First-principles data

* Sn3TiS8 (space group Pm): PBE+D3(BJ) (remark: doubtful) density of states within about 0.4 eV of the Fermi energy 0.124 states/eV per atom